compound	space group	method	magnetization M [μ_B/atom]
Ni4Be3Ge	P4/mmm, tetragonal	r2SCAN	0.03